{"compound": "InGaS2", "space_group": "R3m", "method": "PBE+D3(BJ)", "ΔEf [eV per atom]": -0.62}
{"compound": "cubic diamond (C)", "system": "(111) slab, 10.3 Å film, hydrogen-capped", "method": "HSE06@PBE", "ionization potential [eV]": 4.17}
{"compound": "orthorhombic Ti3ZrO8", "space_group": "C222", "system": "Va_O⁰ defect (site 2 of 3), 36-atom cell, from the pure elements", "method": "MACE-MPA-0+D3(BJ) (machine-learned potential)", "energy of formation [eV]": 5.05}
{"compound": "InGaSSe", "system": "neutral S vacancy in a sheet, 36-atom cell", "method": "PBEsol", "remark": "doubtful", "electron affinity [eV]": 4.38}
{"compound": "trigonal AlGa2In3P6", "space_group": "P3m1", "system": "Si_Ga defect (site 1 of 2), 1 in 6", "method": "revPBE+D3(BJ)", "remark": "doubtful: the moment doesn't fit the electron count, so bands are partly filled on this k-mesh", "cell spin magnetic moment [Bohr magnetons]": 0.555, "maximum site-projected spin moment [Bohr magnetons]": 0.117}
{"compound": "3R-MoSe2", "system": "2D form, 2 layers", "method": "LDA", "remark": "doubtful", "electron affinity [eV]": 4.25}
{"compound": "orthorhombic TaW", "space_group": "Ama2", "method": "PBE", "remark": "doubtful: it includes the strain energy of another functional's geometry", "ΔEf [eV per atom]": 0.08}
{"compound": "Y4Sc2InGaN8", "space_group": "Cm", "method": "WC", "remark": "doubtful: it includes the strain energy of another functional's geometry", "alloy formation enthalpy from the C2/m parent compounds Y2ScInN4 and Y2ScGaN4 [meV per atom]": 3.105}
{"compound": "rhombohedral SnSb2Te4", "space_group": "R-3m", "system": "2D form, 1 layer", "method": "rev-vdW-DF2", "electron affinity [eV]": 4.44}
{"compound": "monoclinic Pb2TeSe", "space_group": "Cm", "method": "WC", "remark": "doubtful: it includes the strain energy of another functional's geometry", "ΔEf [eV per atom]": -0.39}
{"compound": "h-MgO", "space_group": "P63/mmc", "system": "(10-10) surface, 15.2 Å film", "method": "rSCAN", "remark": "doubtful: it includes the strain energy of another functional's geometry", "surface energy [J/m^2]": 1.25, "observed": "MgO (Fm-3m): surface energy = 1.2 J/m² (single crystal, solid-vapour)"}
{"compound": "Sr4MgZnN4", "space_group": "Cmmm", "system": "(100) surface, 8.1 Å film", "method": "PBEsol", "calculated smallest direct gap [eV]": 0.205}
{"compound": "NbNi3", "space_group": "Pmmn", "system": "(100) surface, 4.3 Å film", "method": "r2SCAN", "calculated electronic band gap [eV]": 0.00}
{"compound": "ZrNbCN", "space_group": "R3m", "system": "(11-20) surface, 9.6 Å film", "method": "PBEsol", "surface energy [J/m^2]": 2.94}
{"compound": "monoclinic GeSi5N8", "space_group": "Pm", "system": "Va_N⁰ defect (site 8 of 8), 28-atom cell, from the pure elements", "method": "PBEsol", "remark": "doubtful: it includes the strain energy of another functional's geometry", "energy of formation [eV]": 5.59}
{"compound": "(010)-oriented orthorhombic ZnMgO2 surface", "space_group": "Pmc21", "system": "16.8 Å film", "method": "PBEsol", "ionization potential [eV]": 5.16}
{"compound": "orthorhombic Mo4WC5", "space_group": "Amm2", "system": "W_Mo⁰ defect (site 2 of 2), 30-atom cell", "method": "PBEsol", "average outward breathing displacement of the defect's nearest neighbours [angstrom]": -0.003, "maximum atomic displacement in the host lattice [angstrom]": 0.004}
{"compound": "tetragonal AlTlF4", "space_group": "I4/mcm", "method": "PBE", "calculated max. energy gap near EF [eV]": 4.241, "calculated energy separation between the highest filled and lowest empty states [eV]": 4.241}
{"compound": "Be2Ge2AsP3", "space_group": "Pm", "method": "optB88-vdW", "remark": "doubtful: the gap is so narrow that the bands may be crossed or inverted", "calculated electronic band gap [eV]": 0.08}
{"compound": "Ti2PtNiSi2", "space_group": "Pmn21", "system": "(100) surface, 3.7 Å film", "method": "PET-OMat-S (machine-learned potential)", "surface energy [J/m^2]": 2.15}
{"compound": "HfSnO4", "space_group": "Cmmm", "system": "(100) surface, 16.9 Å film", "method": "MS2", "remark": "doubtful: it includes the strain energy of another functional's geometry", "surface energy [J/m^2]": 1.16}
{"compound": "alpha-As", "method": "LDA", "stiffness matrix element C44 [GPa]": 57.16, "observed": "C44 = 22.6 GPa (α-As)"}
{"compound": "monoclinic Sn5K4Si7P12", "space_group": "Pm", "method": "r2SCAN", "remark": "doubtful: it includes the strain energy of another functional's geometry", "alloy formation enthalpy from the Pnma parent compounds KSn3P3 and KSi3P3 [meV per atom]": 16.84}
{"compound": "tetragonal FeLiAs", "space_group": "P4/nmm", "system": "Zn_Li defect, 25% Zn", "method": "PBE", "cell parameter a [angstrom]": 3.841, "lattice parameter c [angstrom]": 5.865, "average distance from the dopant site to its 9 nearest neighbors [angstrom]": 2.719, "relative change in volume per atom [%]": -1.043}
{"compound": "rock salt SrTe", "method": "PBEsol", "average volume per atom [Å³/atom]": 36.1}
{"compound": "(110)-oriented zinc blende CdS surface", "space_group": "F-43m", "system": "6.3 Å film", "method": "PBE", "surface energy [J/m^2]": 0.38}
{"compound": "monoclinic GeSn2N4", "space_group": "P21/m", "method": "HSE06@PBE", "calculated electronic band gap [eV]": 1.81}
{"compound": "monoclinic W4SeTe7", "space_group": "Cm", "system": "Sb_Te defect (site 4 of 7), 14.3% Sb", "method": "PBE", "calculated energy separation between the highest filled and lowest empty states [eV]": 0.000}
{"compound": "(100)-oriented monoclinic NiPtGeSi surface", "space_group": "P21", "system": "14.6 Å film", "method": "PBEsol", "electronic DOS in a window of about ±0.2 eV centered on the Fermi energy [states/eV per atom]": 0.446}
{"compound": "SrFe2As2", "space_group": "I4/mmm", "system": "(101) surface, 11.3 Å film", "method": "PBE", "remark": "doubtful", "surface energy [J/m^2]": 1.23}
{"compound": "α-PbO2-type GeO2", "space_group": "Pbcn", "system": "(010) surface, 13.5 Å film", "method": "rigid-ion Morse (force field)", "surface energy [J/m^2]": 1.72}
{"compound": "MoSTe", "system": "Bi_Te defect in a sheet, 1 in 12", "method": "PBEsol", "remark": "doubtful", "vacuum work function [eV]": 5.74}